r²SCAN shifted to the HSE06 gap run on RhNa5O4 (space group C2/m) finished: calculated E_onset − E_g = 0.15 eV, direct absorption onset at α = 10 μm⁻¹ = 3.01 eV, direct-transition absorption coefficient α(589 nm) = 1.7 per μm, ideal solar cell efficiency η (thickness L = 0.5 μm, direct absorption) = 14.1 %
r²SCAN run on AlHfCu2 (space group P63/mmc) finished: magnitude of the Hf quadrupole coupling constant = 675 MHz, highest nuclear quadrupole resonance frequency of hafnium = 145 MHz, zz component of the Al electric-field-gradient tensor in its principal axis system = 2.67 ×10²¹ V/m², aluminum electric field gradient (EFG) asymmetry parameter = 0.00, magnitude of the Al quadrupole coupling constant = 9.47 MHz, highest nuclear quadrupole resonance frequency of aluminum = 2.84 MHz